Crystal  Case  Method  Aluminum-27 nuclear quadrupole coupling eQV_zz/h [MHz]  N↑ − N↓ in the atom's Voronoi cell [electrons]
2H-aluminum nitride  Pd<sub>Al</sub> center, charge 0, spin 3/2, about C3v symmetry, nucleus: Al with 4 N at 1.86 to 1.90 Å, 3.14 Å from the atom with the most spin, mean of 6 alike  r2SCAN on HSE06 geometries  -2.16  0.009
sapphire (alumina)  Ca<sub>Al</sub>-Zn<sub>Al</sub>, charge -1, spin 1/2, about C1 symmetry, nucleus: Al with 6 O at 1.85 to 1.98 Å, 1.85 Å from the atom with the most spin  r2SCAN on HSE06 geometries  -2.31  -0.004